Relaxed structures from a DFT study of an As vacancy near the interface of Al2O3 on In0.5Ga0.5As(110)

They can include metastable forms and reference structures, such as a clean host or a free molecule. Learned potentials proposed many of the starting structures, and made any amorphous part.

A periodic cell (Al60As53Ga30H4In24O90, charge +3), relaxed in HSE06:
261
Lattice="11.849 0 0 0 12.4576 0 0.4713 -0.3127 30.4117" pbc="T T T"
As 1.708 4.117 0.164
As 1.672 8.202 0.243
As 7.39 8.257 0.221
As 1.69 12.422 0.316
As 7.841 4.131 0.435
Ga 3.154 6.173 0.518
Ga 9.101 1.904 0.656
Ga 8.928 6.451 0.69
Ga 8.98 10.02 0.759
Ga 2.815 2.083 0.892
Ga 2.77 10.278 0.863
As 7.79 12.268 0.86
H 8.624 12.29 2.128
In 0.279 4.101 2.363
In 6.177 4.136 2.518
In 0.333 8.187 2.496
In 6.111 8.182 2.503
In 0.226 12.338 2.494
As 10.544 2.006 2.636
As 4.531 2.082 2.648
As 4.502 6.133 2.616
As 10.498 6.168 2.579
As 4.463 10.222 2.653
As 10.52 10.216 2.666
In 5.902 12.357 2.725
As 1.765 4.068 4.586
As 7.739 4.059 4.638
As 7.711 8.191 4.609
As 1.8 12.354 4.628
Ga 3.138 2.006 4.704
Ga 9.071 1.967 4.654
Ga 3.191 6.106 4.682
Ga 9.114 6.138 4.652
As 1.803 8.169 4.699
Ga 3.131 10.258 4.727
Ga 9.072 10.262 4.675
As 7.676 12.344 4.698
As 10.457 1.95 6.731
In 0.203 4.024 6.668
In 6.148 4.032 6.715
In 6.135 8.167 6.689
As 10.47 10.26 6.74
In 0.204 12.343 6.679
As 4.543 1.961 6.771
As 4.543 6.096 6.757
As 10.469 6.101 6.753
In 0.206 8.176 6.77
As 4.543 10.244 6.771
In 6.125 12.334 6.794
Ga 3.173 1.937 8.821
Ga 9.114 1.945 8.801
As 1.796 4.003 8.781
As 7.751 4.013 8.814
Ga 3.156 6.08 8.783
Ga 9.117 6.092 8.815
As 7.755 8.162 8.775
Ga 3.159 10.239 8.803
Ga 9.099 10.243 8.779
As 1.806 12.318 8.772
As 1.79 8.158 8.922
As 7.755 12.327 8.86
As 4.574 6.067 10.815
In 6.152 8.145 10.812
As 4.606 10.24 10.829
In 0.212 12.319 10.816
As 4.563 1.902 10.919
As 10.482 1.934 10.904
In 0.23 4.005 10.857
In 6.143 3.977 10.86
As 10.488 10.225 10.882
In 6.204 12.305 10.946
As 10.449 6.049 10.956
In 0.191 8.124 11.018
As 1.92 12.259 12.835
Ga 9.096 1.896 12.941
As 1.834 4.024 12.946
Ga 3.29 6.026 12.872
As 7.702 8.084 12.946
Ga 3.385 10.242 12.927
Ga 9.062 10.15 12.866
Ga 3.219 1.957 12.989
As 7.673 3.925 13
Ga 9.034 5.977 12.992
As 7.78 12.267 13.09
As 1.989 8.178 13.158
In 0.365 0.159 14.821
In 10.893 8.883 14.752
As 10.488 2.012 15.039
In 12.073 4.135 14.992
As 4.583 6.02 14.952
As 10.405 6.208 15.046
In 6.116 8.117 15.013
As 4.767 10.325 14.981
As 4.517 1.921 15.145
In 6.15 3.93 15.132
In 6.321 -0.016 15.272
As 1.518 8.266 15.584
Ga 2.678 6.164 16.461
Ga 2.936 10.08 16.511
As 1.731 12.199 16.945
Ga 2.899 1.984 17.019
As 7.981 3.746 17.05
Ga 9.045 5.95 17.088
As 7.537 7.957 17.216
As 1.498 4.148 17.273
As 7.805 0.113 17.411
Ga 9.743 1.749 17.413
Ga 8.514 10.27 17.473
H 3.191 9.38 17.984
O 3.268 6.695 18.192
H 7.151 3.835 18.314
O 10.299 10.008 18.276
O 10.889 2.901 18.522
O 3.363 1.49 18.892
O 9.934 5.607 18.915
O 10.516 0.554 18.961
O 4.884 4.14 19.066
Al 11.307 4.523 19.24
Al 10.952 11.381 19.203
Al 2.09 0.169 19.325
Al 3.678 5.373 19.31
Al 3.747 8.006 19.304
O 5.132 9.143 19.473
O 8.018 9.961 19.541
Al 6.969 8.495 19.616
O 0.754 11.215 19.725
Al 9.759 9.127 19.764
O 8.714 7.755 19.943
Al 11.173 1.876 20.017
Al 3.957 2.768 19.985
O 6.241 11.621 20.061
O 2.708 4.159 20.199
O 2.186 8.394 20.221
O 3.178 11.272 20.154
O 1.095 1.383 20.288
Al 6.153 4.104 20.326
Al 8.917 6.101 20.3
O 4.469 6.655 20.28
O 5.873 2.373 20.377
O 0.623 5.711 20.378
Al 4.84 10.656 20.364
O 7.259 5.473 20.467
Al 1.847 10.122 20.517
O 11.282 8.584 20.633
O 10.026 10.763 20.736
Al 8.021 11.244 20.748
Al 6.264 0.749 20.755
O 10.879 3.636 20.806
Al 0.751 7.413 20.905
O 8.002 0.574 21.085
O 6.598 8.032 21.34
Al 1.613 4.644 21.502
Al 5.775 6.422 21.492
O 10.62 1.188 21.661
O 3.504 2.203 21.656
Al 1.828 1.821 21.83
O 5.307 4.62 21.8
O 9.757 5.969 21.896
O 5.164 0.44 22.038
Al 11.167 9.983 21.979
O 1.177 9.981 22.137
O 4.925 10.22 22.104
Al 8.966 1.442 22.233
Al 10.136 4.241 22.3
O 7.717 10.497 22.352
O 1.092 3.237 22.517
O 8.691 3.167 22.621
Al 6.399 9.289 22.559
O 2.569 5.491 22.695
O 0.522 7.088 22.687
O 1.369 0.527 22.963
Al 4.772 1.995 22.994
Al 10.59 7.172 23.034
Al 11.418 0.452 23.064
O 5.083 6.677 23.076
O 10.396 8.903 23.153
Al 4.705 11.646 23.24
Al 4.275 5.081 23.308
O 11.009 11.263 23.276
O 8.914 0.451 23.692
O 11.097 4.433 23.741
Al 1.933 9.702 23.727
O 2.84 8.213 23.823
O 6.403 1.975 23.86
Al 1.928 6.652 23.922
Al 7.928 11.405 23.939
O 4.241 3.457 24.005
O 4.04 0.76 24.137
Al 7.529 3.314 24.13
O 3.172 10.93 24.134
O 6.227 11.711 24.143
O 6.112 8.737 24.172
O 11.126 1.604 24.348
Al 0.424 3.028 24.314
Al 4.483 7.685 24.384
Al 2.301 0.597 24.493
O 6.848 4.772 24.645
O 10.1 6.752 24.65
Al 10.683 10.06 24.593
O 2.032 2.277 24.934
O 3.578 6.055 24.882
O 0.652 9.711 24.899
O 8.839 10.293 24.933
Al 9.445 1.3 25.229
Al 5.954 0.653 25.286
Al 11.211 5.371 25.291
O 8.765 2.939 25.35
O 0.881 6.428 25.393
Al 3.668 2.835 25.556
O 7.694 0.473 25.934
O 12.063 3.869 25.868
Al 6.521 8.515 25.898
O 2.014 -0.165 26.037
Al 3.3 11.081 25.985
O 7.496 7.026 26.068
O 4.783 8.204 26.098
Al 9.241 7.055 26.183
O 4.979 1.836 26.314
Al 6.811 5.329 26.286
O 4.925 11.526 26.261
O 10.739 10.34 26.36
Al 3.75 5.649 26.628
O 2.963 4.025 26.715
O 10.172 5.674 26.775
O 2.491 9.75 26.802
Al 0.621 9.978 26.767
Al 8.956 10.121 26.777
O 10.053 1.439 26.866
O 7.109 9.844 26.891
O 5.336 5.48 27.069
Al 8.953 3.079 27.156
Al 1.154 6.847 27.152
Al 1.302 3.695 27.261
O 9.419 8.399 27.296
O 2.871 7 27.418
O 7.694 4.329 27.482
Al 3.706 8.602 27.489
O 12.126 8.308 27.586
Al 7.904 0.364 27.71
Al 5.739 10.771 27.658
Al 1.731 0.343 27.826
O 0.921 2 27.818
O 0.724 5.294 27.953
O 0.468 11.484 27.957
O 9.05 11.486 27.971
Al 4.934 1.241 28.069
O 3.377 0.549 28.215
Al 11.058 1.875 28.226
O 6.261 -0.092 28.266
O 8.016 2.009 28.261
O 10.38 3.526 28.304
Al 10.838 5.227 28.358
O 4.712 9.625 28.432
Al 10.641 8.275 28.628
Al 10.695 11.498 28.788
Al 6.932 3.332 28.862
O 5.408 2.589 29.02
O 10.508 6.624 29.357
O 10.68 0.731 29.493
O 10.572 9.832 29.496
H 4.711 5.88 29.791

A periodic cell (Al60As53Ga30H4In24O90, charge +1), relaxed in HSE06:
261
Lattice="11.849 0 0 0 12.4576 0 0.4713 -0.3127 30.4117" pbc="T T T"
As 1.652 4.11 0.177
As 1.631 8.198 0.212
As 7.363 8.255 0.193
As 1.64 12.405 0.315
As 7.816 4.135 0.415
Ga 3.102 6.165 0.511
Ga 9.08 1.906 0.626
Ga 8.907 6.449 0.659
Ga 8.948 10.028 0.721
Ga 2.74 10.267 0.837
As 7.752 12.278 0.827
Ga 2.749 2.066 0.886
H 8.573 12.295 2.103
In 0.221 4.108 2.373
In 0.272 8.195 2.447
In 6.125 4.141 2.485
In 6.07 8.188 2.476
In 0.169 12.34 2.488
As 10.487 2.011 2.633
As 4.467 2.094 2.638
As 4.452 6.141 2.606
As 10.439 6.177 2.572
As 4.42 10.232 2.627
As 10.455 10.223 2.649
In 5.85 12.376 2.69
As 1.689 4.089 4.596
As 7.657 4.073 4.625
Ga 9.034 6.152 4.64
As 1.737 8.189 4.631
As 7.632 8.209 4.606
As 1.721 12.373 4.627
Ga 3.063 2.025 4.7
Ga 9.003 1.99 4.654
Ga 3.125 6.124 4.675
Ga 3.065 10.281 4.694
Ga 8.992 10.283 4.656
As 7.602 12.371 4.674
As 10.359 1.987 6.75
In 0.116 4.059 6.685
In 6.06 4.056 6.711
As 10.365 6.128 6.739
In 0.106 8.202 6.669
In 6.042 8.198 6.691
As 4.46 10.285 6.733
As 10.373 10.294 6.717
In 0.114 12.38 6.686
As 4.441 1.996 6.772
As 4.457 6.12 6.761
In 6.034 12.377 6.765
As 7.632 -0.085 8.841
Ga 3.066 1.987 8.837
Ga 8.998 1.99 8.835
As 7.613 4.05 8.835
As 1.684 4.054 8.808
Ga 3.066 6.129 8.803
Ga 8.991 6.121 8.806
As 1.691 8.204 8.763
As 7.63 8.198 8.792
Ga 3.065 10.281 8.765
Ga 8.975 10.287 8.753
As 1.7 12.364 8.777
In 11.953 8.173 10.837
As 4.472 10.273 10.801
As 10.378 10.287 10.817
In 6.027 -0.088 10.903
In 11.969 -0.057 10.852
In 6.027 4.035 10.928
In 11.931 4.043 10.883
As 4.424 6.12 10.892
As 10.329 6.116 10.908
In 6.032 8.186 10.86
As 4.411 1.97 10.954
As 10.323 1.979 10.956
Ga 8.772 10.282 12.643
Ga 3.096 10.279 12.817
Ga 3.028 6.129 12.929
As 1.674 8.236 12.917
As 1.688 12.303 12.939
Ga 3.014 1.955 13.027
As 1.675 4.05 12.974
Ga 8.967 6.09 12.993
As 7.585 8.167 13.031
As 7.577 -0.075 13.065
Ga 8.986 1.982 13.082
As 7.547 4.037 13.086
In 11.601 11.722 14.663
In 11.775 8.632 14.854
As 4.478 10.298 14.883
As 10.54 1.764 15.046
In 11.912 4.062 15.025
As 10.393 6.274 15.013
As 4.267 6.107 15.057
In 5.916 8.149 15.095
As 4.308 1.954 15.18
In 5.91 4.035 15.197
In 6.066 -0.077 15.253
Ga 2.92 10.132 16.735
Ga 2.5 6.447 16.787
As 1.53 12.212 16.792
Ga 2.632 2.069 17.031
As 7.878 3.753 16.983
Ga 8.958 5.963 17.022
As 1.162 8.464 17.091
As 7.459 7.946 17.238
Ga 9.593 1.503 17.341
As 7.62 0.02 17.37
As 1.265 4.223 17.362
Ga 8.486 10.226 17.514
H 3.79 10.111 18.054
O 10.328 9.94 18.173
H 7.133 3.943 18.297
Al 11.56 11.22 18.255
O 3.45 6.703 18.38
O 10.661 0.223 18.599
O 3.367 1.487 18.77
O 10.497 2.64 18.931
O 9.838 5.471 18.918
Al 11.134 4.27 19.099
Al 2.223 0.113 19.207
O 4.64 4.26 19.224
O 8.058 9.982 19.498
Al 3.916 7.93 19.553
O 5.247 9.102 19.587
O 0.86 11.15 19.598
Al 3.283 5.423 19.674
Al 7.078 8.486 19.676
Al 11.243 1.314 19.841
Al 9.904 9.215 19.769
Al 3.914 2.74 19.931
O 8.836 7.8 19.93
O 6.308 11.636 20.061
O 1.156 1.226 20.217
O 5.916 2.389 20.197
O 3.28 11.404 20.229
O 2.499 3.856 20.285
Al 6.054 4.149 20.28
Al 8.912 6.131 20.299
O 2.446 8.605 20.342
O 1.58 6.07 20.363
Al 4.916 10.679 20.364
O 7.227 5.503 20.479
O 4.42 6.597 20.585
O 11.425 8.615 20.65
Al 1.954 10.255 20.571
Al 6.381 0.794 20.666
Al 8.165 11.222 20.767
O 11.455 4.278 20.884
O 9.946 10.662 20.883
O 8.131 0.598 20.987
Al 1.023 7.594 20.958
O 6.691 7.999 21.417
Al 1.407 4.603 21.491
O 10.73 1.172 21.568
O 3.609 2.083 21.612
Al 5.861 6.371 21.604
Al 1.902 1.813 21.738
O 5.371 4.519 21.889
O 9.735 6.044 21.92
Al 11.188 10.012 21.975
O 5.437 0.524 22.083
O 4.984 10.283 22.126
Al 9.078 1.463 22.151
O 1.214 10.04 22.153
Al 10.309 4.371 22.261
O 7.708 10.533 22.382
O 8.902 3.211 22.518
O 1.114 3.101 22.576
Al 6.427 9.301 22.578
O 0.57 7.091 22.681
O 2.498 5.328 22.79
O 1.472 0.497 22.91
Al 4.87 2.054 22.95
Al 11.541 0.463 23.017
Al 10.644 7.216 23.024
O 5.154 6.587 23.189
O 10.476 8.935 23.2
Al 4.831 11.727 23.242
Al 4.228 5.035 23.302
O 11.07 11.305 23.3
O 8.951 0.506 23.634
O 11.212 4.482 23.732
Al 1.988 9.713 23.717
O 2.874 8.2 23.809
O 6.533 2.102 23.855
Al 1.949 6.612 23.926
Al 7.989 11.442 23.921
O 4.3 3.441 24.044
Al 7.73 3.397 24.044
O 4.126 0.793 24.078
O 3.211 10.964 24.121
O 6.107 8.754 24.188
O 6.305 11.788 24.236
O 11.194 1.594 24.305
Al 0.516 3.002 24.308
Al 2.4 0.544 24.447
Al 4.5 7.651 24.416
O 7.106 4.858 24.584
O 10.16 6.763 24.646
Al 10.755 10.098 24.602
O 3.555 6.053 24.909
O 0.728 9.742 24.917
O 8.903 10.358 24.944
O 2.09 2.211 24.979
Al 6.169 0.855 25.191
Al 9.55 1.315 25.186
O 8.906 2.969 25.302
Al 11.269 5.377 25.288
O 0.916 6.441 25.42
Al 3.71 2.789 25.564
O 7.818 0.563 25.922
O 12.115 3.855 25.859
Al 6.548 8.515 25.901
O 2.078 -0.19 26.025
Al 3.311 11.004 25.968
O 7.545 7.043 26.081
O 4.827 8.148 26.134
Al 6.904 5.327 26.229
Al 9.293 7.054 26.167
O 5.06 1.791 26.289
O 4.907 11.326 26.328
O 10.793 10.308 26.382
Al 3.794 5.615 26.625
O 3.014 3.986 26.733
O 10.148 1.454 26.837
O 10.217 5.667 26.77
O 2.524 9.69 26.839
Al 0.672 9.949 26.78
Al 9.002 10.108 26.772
O 7.167 9.815 26.912
O 5.399 5.383 26.968
Al 9.034 3.068 27.119
Al 1.345 3.677 27.249
Al 1.213 6.834 27.168
O 9.466 8.385 27.298
O 7.76 4.307 27.437
O 2.932 6.956 27.463
Al 3.765 8.567 27.529
O 12.17 8.285 27.608
Al 7.952 0.357 27.693
Al 5.77 10.702 27.694
Al 1.784 0.341 27.779
O 0.968 1.99 27.825
Al 4.99 1.194 28.038
O 0.768 5.278 27.957
O 0.52 11.48 27.95
O 9.1 11.487 27.952
O 6.316 -0.127 28.236
O 3.41 0.577 28.237
Al 11.108 1.87 28.231
O 8.094 2 28.244
O 10.427 3.52 28.313
Al 10.881 5.22 28.351
O 4.786 9.533 28.522
Al 10.678 8.263 28.627
Al 6.983 3.318 28.801
Al 10.742 11.492 28.766
O 5.472 2.559 28.966
O 10.525 6.61 29.36
O 10.701 0.722 29.488
O 10.589 9.829 29.491
H 4.657 5.855 29.78

A periodic cell (Al60As53Ga30H4In24O90, net moment 1 μB), relaxed in HSE06:
261
Lattice="11.849 0 0 0 12.4576 0 0.4713 -0.3127 30.4117" pbc="T T T"
As 1.658 4.086 0.189
As 1.647 8.177 0.215
As 7.379 8.251 0.205
As 1.649 12.378 0.324
As 7.828 4.134 0.426
Ga 3.115 6.137 0.518
Ga 9.095 1.908 0.638
Ga 8.922 6.447 0.677
Ga 8.96 10.033 0.732
As 7.763 12.277 0.839
Ga 2.753 2.04 0.904
Ga 2.755 10.243 0.852
H 8.581 12.294 2.116
In 0.236 4.079 2.394
In 6.137 4.11 2.504
In 0.289 8.17 2.454
In 6.086 8.159 2.493
In 0.184 12.311 2.506
As 10.5 1.983 2.647
As 4.464 6.111 2.612
As 10.455 6.151 2.584
As 4.433 10.201 2.642
As 4.476 2.062 2.65
As 10.466 10.196 2.659
In 5.864 12.345 2.717
As 1.7 4.044 4.615
As 7.672 4.026 4.636
As 1.75 8.145 4.635
As 7.646 8.162 4.62
As 1.73 12.328 4.645
Ga 9.018 1.943 4.678
Ga 3.075 1.979 4.722
Ga 3.14 6.079 4.688
Ga 9.051 6.106 4.661
Ga 3.079 10.237 4.718
Ga 9.009 10.237 4.679
As 7.615 12.324 4.698
In 0.13 3.993 6.714
In 6.078 3.993 6.732
In 0.116 8.148 6.677
In 6.058 8.137 6.715
As 10.377 10.233 6.74
In 0.122 12.315 6.712
As 4.454 1.934 6.789
As 10.366 1.924 6.773
As 4.473 6.054 6.765
As 10.379 6.068 6.757
As 4.475 10.226 6.753
In 6.05 12.317 6.802
As 1.722 8.123 8.746
As 1.697 3.962 8.833
Ga 3.074 6.042 8.809
Ga 9.004 6.054 8.838
As 7.638 8.129 8.809
Ga 3.083 10.21 8.796
Ga 8.994 10.215 8.805
As 1.706 12.285 8.8
Ga 3.09 1.893 8.871
Ga 9.003 1.914 8.873
As 7.624 3.982 8.853
As 7.64 12.295 8.877
In 11.978 8.116 10.807
As 4.477 10.202 10.843
In 6.008 3.956 10.932
In 11.915 3.965 10.899
As 4.411 6.047 10.894
As 10.333 6.048 10.933
In 6.03 8.108 10.878
As 10.366 10.177 10.855
In 11.949 12.272 10.867
As 4.467 1.846 10.968
As 10.328 1.881 10.985
In 6.126 12.233 11.018
Ga 2.992 6.097 12.922
As 1.608 8.187 12.947
Ga 3.083 10.183 12.862
As 1.721 12.253 12.926
Ga 3.035 1.908 13.012
As 1.676 3.992 12.975
Ga 8.906 5.954 13.005
As 7.566 8.029 13.009
Ga 8.946 1.82 13.103
As 7.524 3.89 13.081
Ga 9.212 9.931 13.058
As 7.736 12.104 13.132
In 11.407 8.725 14.626
In 11.701 11.903 14.758
As 4.485 10.223 14.936
In 11.902 4.061 15.018
As 10.349 6.197 14.995
As 10.511 1.823 15.073
As 4.225 6.062 15.053
In 5.925 8.062 15.066
In 6.11 -0.13 15.215
As 4.329 1.898 15.165
In 5.891 4.001 15.186
Ga 2.386 6.441 16.717
Ga 2.804 9.918 16.67
As 0.914 8.412 16.863
As 1.655 12.154 16.852
Ga 2.683 2.063 17.03
As 7.838 3.752 17.008
Ga 8.938 5.951 17.009
As 7.463 7.954 17.23
Ga 9.573 1.518 17.346
As 7.606 0.037 17.379
As 1.252 4.19 17.358
Ga 8.488 10.25 17.498
H 3.543 9.514 18.074
O 10.326 9.981 18.177
Al 11.584 11.238 18.235
H 7.077 3.937 18.316
O 3.333 6.745 18.304
O 10.7 0.259 18.56
O 3.397 1.529 18.797
O 9.827 5.489 18.922
O 10.464 2.659 18.961
Al 11.118 4.284 19.096
Al 2.245 0.16 19.219
O 4.628 4.316 19.19
Al 3.865 8.051 19.379
O 8.057 10.023 19.493
Al 3.264 5.497 19.625
O 5.265 9.174 19.563
O 0.833 11.192 19.625
Al 7.069 8.532 19.654
Al 11.249 1.333 19.829
Al 9.893 9.262 19.768
Al 3.915 2.808 19.935
O 8.834 7.844 19.929
O 6.313 11.685 20.076
O 1.164 1.269 20.214
O 5.911 2.455 20.221
Al 6.046 4.219 20.24
O 3.29 11.411 20.192
O 2.504 3.916 20.28
Al 8.902 6.175 20.285
O 2.416 8.639 20.32
O 1.555 6.111 20.353
Al 4.931 10.713 20.377
O 7.212 5.566 20.455
O 4.412 6.709 20.455
Al 1.946 10.286 20.559
Al 6.38 0.851 20.661
O 11.41 8.658 20.658
Al 8.154 11.268 20.757
O 11.453 4.312 20.881
Al 1.014 7.636 20.946
O 9.934 10.71 20.887
O 8.129 0.649 20.983
O 6.684 8.056 21.4
Al 1.403 4.652 21.474
Al 5.801 6.458 21.531
O 10.735 1.201 21.561
O 3.605 2.135 21.613
Al 1.901 1.862 21.732
O 5.323 4.611 21.834
O 9.73 6.088 21.914
Al 11.185 10.058 21.967
O 5.433 0.568 22.079
Al 9.085 1.507 22.139
O 4.984 10.327 22.138
O 1.215 10.087 22.151
Al 10.31 4.418 22.25
O 7.703 10.579 22.381
O 8.906 3.254 22.515
O 1.115 3.148 22.571
Al 6.429 9.34 22.572
O 0.566 7.141 22.68
O 2.484 5.378 22.783
O 1.476 0.542 22.904
Al 4.867 2.097 22.938
Al 11.547 0.503 23.009
Al 10.639 7.264 23.012
O 5.11 6.663 23.129
O 10.473 8.983 23.201
Al 4.835 11.774 23.244
Al 4.219 5.09 23.268
O 11.072 11.349 23.301
O 8.951 0.552 23.628
O 11.208 4.523 23.727
Al 1.983 9.761 23.71
O 6.536 2.154 23.842
O 2.866 8.25 23.818
Al 1.943 6.661 23.916
Al 7.991 11.487 23.913
Al 7.739 3.445 24.033
O 4.307 3.495 24.023
O 4.129 0.844 24.077
O 3.205 11.016 24.117
O 6.117 8.786 24.184
O 6.308 11.841 24.239
O 11.197 1.636 24.296
Al 0.516 3.046 24.296
Al 2.402 0.585 24.441
Al 4.497 7.697 24.4
O 7.1 4.898 24.581
O 10.163 6.806 24.64
Al 10.756 10.142 24.599
O 3.567 6.097 24.894
O 0.729 9.79 24.917
O 8.904 10.41 24.945
O 2.094 2.254 24.97
Al 6.184 0.916 25.178
Al 9.555 1.359 25.176
O 8.909 3.013 25.298
Al 11.272 5.418 25.278
O 0.92 6.479 25.417
Al 3.717 2.833 25.541
O 12.118 3.895 25.849
O 7.823 0.614 25.918
Al 6.549 8.548 25.896
O 2.079 -0.147 26.021
Al 3.303 11.039 25.963
O 7.548 7.077 26.079
O 4.826 8.185 26.124
Al 6.906 5.362 26.23
Al 9.297 7.09 26.162
O 5.064 1.834 26.278
O 4.9 11.341 26.325
O 10.792 10.337 26.382
Al 3.8 5.655 26.609
O 3.02 4.026 26.715
O 10.154 1.493 26.828
O 10.224 5.703 26.764
O 2.521 9.725 26.84
Al 0.67 9.98 26.779
Al 9.003 10.141 26.77
O 7.169 9.847 26.908
O 5.401 5.425 26.967
Al 9.038 3.102 27.114
Al 1.352 3.709 27.233
Al 1.217 6.866 27.166
O 9.466 8.417 27.297
O 7.763 4.34 27.438
O 2.936 6.991 27.453
Al 3.767 8.602 27.521
O 12.171 8.316 27.606
Al 7.953 0.391 27.686
Al 5.77 10.731 27.689
Al 1.786 0.377 27.772
O 0.97 2.025 27.816
O 0.521 11.515 27.945
O 9.1 11.522 27.948
Al 4.99 1.232 28.028
O 0.777 5.305 27.952
O 6.315 -0.093 28.222
O 3.411 0.614 28.233
Al 11.11 1.903 28.227
O 8.103 2.031 28.24
O 10.431 3.553 28.307
Al 10.889 5.251 28.344
O 4.793 9.558 28.52
Al 10.679 8.289 28.626
Al 6.994 3.346 28.806
Al 10.744 11.52 28.766
O 5.48 2.592 28.955
O 10.534 6.636 29.356
O 10.707 0.75 29.482
O 10.591 9.855 29.487
H 4.662 5.825 29.78
